Calculations on the (110) surface of Sr4Mg3Zn2 (C2/m) (t_film = 12.8 Å) with hybrid DFT (HSE06) (remark: doubtful: it includes the strain energy of another functional's geometry) yield an E_surf of 0.62 J m-2.
Calculations on the (11-20) surface of HfAuAl (P-6m2) (t_film = 4.4 Å) with hybrid DFT (HSE06) (remark: doubtful: it includes the strain energy of another functional's geometry) yield an E_surf of 1.70 J m-2.
Calculations on the (100) surface of Ba2Cu3O5 (Cmmm) (t_film = 5.9 Å) with hybrid DFT (HSE06) (remark: doubtful: it includes the strain energy of another functional's geometry) yield an E_surf of 0.56 J m-2.
With r2SCAN+SOC, we obtain for the (110) surface of Hf2PdCu (P4/mmm) (t_film = 9.2 Å) (remark: doubtful: it includes the strain energy of another functional's geometry) an E_surf of 1.80 J m-2.
With PET-OMat-S (machine-learned potential), we obtain for the (110) surface of L21 Rh2CuSn (t_film = 6.5 Å) an E_surf of 1.52 J m-2.
With SG4, we obtain for the (010) surface of Ba2IrO3 (Immm) (t_film = 4.0 Å) (remark: doubtful: it includes the strain energy of another functional's geometry) an E_surf of 0.73 J m-2.
Calculations on the (11-20) surface of LaCuS2 (P3m1) (t_film = 12.1 Å) with r2SCAN+rVV10 yield an E_surf of 0.67 J m-2.
Calculations on the (10-10) surface of CaCu2Si (R-3m) (t_film = 7.1 Å) with PET-OMAD-S (machine-learned potential) yield an E_surf of 1.45 J m-2.
Calculations on the (001) surface of HfTi5In6 (Immm) (t_film = 19.0 Å) with r2SCAN+SOC yield an E_surf of 1.36 J m-2.
With DFT (PBEsol), we obtain for the (100) surface of W6Mo (C2/m) (t_film = 9.0 Å) an E_surf of 3.78 J m-2.
With vdW-DF, we obtain for the (0001) surface of Sc3Ga (P63/mmc) (t_film = 9.8 Å) (remark: doubtful: it includes the strain energy of another functional's geometry) an E_surf of 1.22 J m-2.
Calculations on the (110) surface of SrYAgSSe2 (Cmcm) (t_film = 3.9 Å) with PET-OMat-S+D3(BJ) (machine-learned potential) yield an E_surf of 0.89 J m-2.
Calculations on the (100) surface of Pt4Pd3Sb (I4/mmm) (t_film = 7.9 Å) with DFT (PBEsol) yield an E_surf of 1.77 J m-2.
With hybrid DFT (HSE06), we obtain for the (110) surface of In3As2Sb (Cmc21) (13.0 Å film) (remark: doubtful: it includes the strain energy of another functional's geometry) an E_surf of 0.41 J m-2.
With DFT (LDA), we obtain for the (010) surface of MgCu2SiSe3Te (Cm) (12.2 Å film) (remark: doubtful: it includes the strain energy of another functional's geometry) an E_surf of 0.76 J m-2.
With DFT (PBEsol), we obtain for the (010) surface of AuGaS2 (Cc) (t_film = 12.6 Å) an E_surf of 0.35 J m-2.
With hybrid DFT (HSE06), we obtain for the (010) surface of Pt3Sb2 (Ibam) (t_film = 11.0 Å) (remark: doubtful: it includes the strain energy of another functional's geometry) an E_surf of 0.79 J m-2.
With DFT (r2SCAN), we obtain for the (110) surface of CaY8 (I4/mmm) (t_film = 15.0 Å) an E_surf of 1.08 J m-2.
With hybrid DFT (HSE06), we obtain for the (101) surface of CaZn (Pm-3m) (t_film = 10.2 Å) (remark: doubtful: it includes the strain energy of another functional's geometry) an E_surf of 0.68 J m-2.
With r2SCAN+SOC, we obtain for the (11-20) surface of Rh3Cu (R-3m) (4.0 Å film) (remark: doubtful: it includes the strain energy of another functional's geometry) an E_surf of 2.40 J m-2.
With HISS, we obtain for the (100) surface of Pt5NiGeSi2 (I-4m2) (t_film = 5.8 Å) (remark: doubtful: it includes the strain energy of another functional's geometry) an E_surf of 1.52 J m-2.
Calculations on the (100) surface of Co2PdNi (I-4m2) (7.3 Å film) with DFT (PBEsol) yield an E_surf of 2.46 J m-2.
With DFT (r2SCAN), we obtain for the (110) surface of Ti2TaZn (P4/mmm) (4.5 Å film) an E_surf of 2.05 J m-2.
With PBEsol+SOC, we obtain for the (10-11) surface of U2PN2 (P-3m1) (5.8 Å film) an E_surf of 2.07 J m-2.
Calculations on the (110) surface of FrRbMnF6 (F-43m) (t_film = 12.5 Å) with DFT (r2SCAN) yield an E_surf of 0.15 J m-2.
Calculations on the (010) surface of CrIrNi (P21/m) (t_film = 6.2 Å) with DFT (PBEsol) yield an E_surf of 2.79 J m-2.
Calculations on the (10-11) surface of Ba3Sr2In4 (P-3m1) (t_film = 18.4 Å) with MACE-MPA-0 (machine-learned potential) yield an E_surf of 0.44 J m-2.
With vdW-DF-cx, we obtain for the (11-20) surface of SrMg2As2 (P-3m1) (t_film = 13.2 Å) (remark: doubtful: it includes the strain energy of another functional's geometry) an E_surf of 1.01 J m-2.
Calculations on the (10-10) surface of hexagonal ZrO (t_film = 7.6 Å) with DFT (PBEsol) yield an E_surf of 2.35 J m-2.
Calculations on the (010) surface of NiAu5Cu6 (Cmmm) (17.5 Å film) with DFT (r2SCAN) yield an E_surf of 1.27 J m-2.
With DFT (PBEsol), we obtain for the (100) surface of Ir5Pt (Cmmm) (t_film = 7.7 Å) an E_surf of 3.14 J m-2.
Calculations on the (010) surface of CuAl2Se3I (Cm) (t_film = 7.8 Å) with DFT (PBEsol) yield an E_surf of 0.46 J m-2.